DFT results

## Al3Hf (I4/mmm), free-standing 1.05 nm diameter [100] nanowire, D022 structure, 20 atoms per repeat, as Al15Hf5
PBEsol on rescaled r²SCAN geometries results
remark: this method missed its lab check on elements' work functions; partly reconstructed from the ideal cut
work function: 4.04 eV

## amorphous LaAlO3 network, reaction La-O + CH3OH → La-OCH3 + H-O of one molecule with one La-O bond, for one 2.33 Å bond chosen as representative, with 7 O around the La under attack and 1 Al plus 2 La around the leaving O, at 98° and 131° to the bond
r²SCAN on r²SCAN+rVV10 geometries results
remark: not checked against measurements; a learned potential made the glass; other bonds change too; the search is unsure in glasses with a metal; includes a lasting rearrangement of the glass
energy of the molecule beside the bond before it reacts (relative to the free gas and the empty glass): 1.38 eV

## reaction H2* → 2 H* on Al-terminated Al3Ti(110) precovered with 11.4 Cl per nm², cell cross-section 1.4 nm^2
rev-vdW-DF2 results
remark: not checked against measurements; the surface itself rearranges; an adsorbed state may be short-lived; the layer rearranges into a lower form than its reference; the layer has a lower arrangement that the search missed; may include a further rebuilding of the surface
reaction energy (each species adsorbed separately): -0.49 eV

## hydroxyl-terminated wurtzite ZnO(0001) with bridging OH at a surface density of 5.6 nm⁻², C atom (bonded to 2 H, C and Zn) of intact adsorbed ZnEt2, coverage 0.92 × 10¹⁴ cm⁻²
r²SCAN+rVV10 results
remark: the slab has an unscreened polarization field; at best metastable, as a reacted form is lower; a bond of the surface opens
bond length C-H: 1.10 Å
bond length C-C: 1.54 Å
bond length C-Zn: 2.02 Å
height above the adsorbate-free surface's top heavy atom: 1.0 Å

## zinc-blende GeSi (F-43m), interstitial Pt, ordered model, neutral
PBEsol (partly with r²SCAN force constants) + T-matrix and Boltzmann transport results
remark: the same calculation in r2SCAN missed its lab check; may not be converged in the phonon mesh; from a small supercell, whose images affect the defect strongly; the real, disordered material conducts heat much less well; rough, as an atom is too loosely held to be harmonic
threshold defect concentration (lowering the lattice thermal conductivity at 300 K by 10%): 6.8e+17 cm⁻³
threshold defect concentration (lowering the lattice thermal conductivity at 300 K by 50%): 1.8e+19 cm⁻³

## Nb4N3 (I4/mmm), interstitial O, O takes a site of N and pushes that atom out, under 1 bar of O2, if no compound forms
r²SCAN results
remark: not checked against measurements; the lowest interstitial has a host atom off its site, which may take a high barrier to reach; in the undisturbed crystal it would dissolve less, bind to vacancies more strongly and perhaps move faster; beyond the dilute limit, so only a formal value
log10 of the solubility in O atoms per host atom (100 °C): 31.2
log10 of the solubility in O atoms per host atom (400 °C): 15.3
log10 of the solubility in O atoms per host atom (800 °C): 8.1

## short-circuited Pt(111)/wurtzite Al0.67Sc0.33N(0001)/Pt(111) capacitor, 8 cation planes, ordered alloy, rarer cation in zigzag chains, fcc Pt strained to fit, abrupt single-domain slab, top electrode terminated by an Ti plane in place of its first Pt plane, P pointing away from the top interface
r²SCAN+rVV10 results
remark: the same calculation in HSE06 missed its lab check; an electrode reconstructed
electron barrier (interface that the polarization points away from): 0.54 eV
electron barrier (interface that the polarization points toward): 2.27 eV
hole barrier (interface that the polarization points away from): 2.88 eV
hole barrier (interface that the polarization points toward): 1.14 eV

## antipolar orthorhombic (Pbca) Hf0.5Zr0.5O2 with Ba on 3.12% of the cation sites and compensating vacancies on 1.56% of the O sites, clamped to the polar phase's (111) plane at 0% biaxial strain, in its own lowest orientation, one quasi-random Zr16Hf15BaO63 cell
r²SCAN results
remark: not checked against measurements
energy relative to the polar Pca21 film: -13.6 meV per formula unit